## CeMoN3 (space group R-3c)
r2SCAN meta-GGA results
formation energy: -1.07 eV per atom

## olivine-type LiO4ScSi
HSE06 hybrid DFT results
formation energy: -3.12 eV per atom

## Cs3LaSb2 (space group Ibam)
a learned potential, which relaxed it where DFT didn't results
volume, as a learned potential alone relaxes it: 51.37 Å³ per atom
formation energy, as a learned potential alone relaxes it: -0.743 eV per atom
energy above rivals, as a learned potential alone relaxes it: 59 meV per atom

## CsS3 (space group P-1)
G0W0 with spin-orbit coupling results
calculated band gap: 3.21 eV